| Crystal | Case | Theory | TS distance between the Cl and Ge atoms that become bonded [Å] | Transition-state interatomic distance of the Hf–Cl bond broken in the reaction [Å] | Lower bound on the imaginary frequency of the transition state [cm-1] |
|---|---|---|---|---|---|
| clean Ge(100)-p(2×2) with buckled dimers | reaction HfCl3* → HfCl2* + Cl* (further dissociation; following HfCl4 → HfCl3* + Cl*; the grafted Hf is bonded to two Ge of the surface), surface cell area 1.28 nm² | r2SCAN+rVV10 | 3.64 | 3.73 | 35 |